DFT results

- amorphous In-Ga oxide (In:Ga = 1:1), metal atom (of those within 4 Å) whose 1s level changes most at an O vacancy (charge +2): LAK ΔSCF on r2SCAN geometries (remark: not checked against measurements; a learned potential made the glass; without the cell's charged background, about 0.2 eV higher per unit of positive charge; some sites aren't minima in HSE06; some sites include a lasting rearrangement of the glass) In 3d core-level shift (CLS) averaged over 27 In sites and referenced to the mean In binding energy in the defect-free film 0.29 eV, In 3d CLS (min. of 27 In sites, site BE minus average In BE in the defect-free film) -0.66 eV, highest indium 3d binding-energy shift among the 27 sites occupied by indium, with that element's mean in the defect-free film taken as zero 0.88 eV, average In 3d binding energy shift of the 4 In atoms coordinated by 4 O, with respect to the In average in the defect-free film 0.57 eV, average In 3d binding energy shift of the 16 In atoms coordinated by 5 O, with respect to the In average in the defect-free film 0.37 eV, average In 3d binding energy shift of the 7 In atoms coordinated by 6 O, with respect to the In average in the defect-free film -0.05 eV
- rutile GeO2 [P42/mnm], Si_Ge–Al_Ge complex, charge -1, atom: O with 1 Si at 1.76 Å, 1 Ge at 1.88 Å and 1 Al at 1.89 Å, 1.8 Å from the defect: HSE06 ΔSCF on r2SCAN geometries (remark: such values missed their lab check) O 1s core-level binding energy shift from the defect-free crystal -0.66 eV
- 4H-SiC [P63mc], N_C–Cl_C complex, 4H polytype, charge +1, spin 1/2, on the hexagonal site of C and the hexagonal site of C, about C1 symmetry, nucleus: C with 4 Si at 1.83 to 1.90 Å, 1.83 Å from the atom with the most spin: PBEsol on HSE06 geometries ¹³C isotropic hyperfine parameter a_iso 23.6 MHz, anisotropic ¹³C HFC A_aniso (A∥ = A_iso + 2A_aniso) 1.84 MHz, N↑ − N↓ in the atom's Voronoi cell 0.028 electrons
- hydroxylated β-Ga2O3(010) (5.8 terminal OH/nm², 5.8 bridging OH/nm²), O atom (in HO2; bonded to O, and to Ga of the surface; accepting an H bond from O) of the adsorbed product of the step OH* + H2O2 → OOH* + H2O, coverage 0.73 per nm²: PBEsol ΔSCF on r2SCAN+rVV10 geometries (remark: not checked against measurements; the product may have lower forms; less sure, as electrons probably drifted into a level that the hole pulls down) ΔBE(O 1s) vs. O bonded to H and O in H2O2(g) -3.58 eV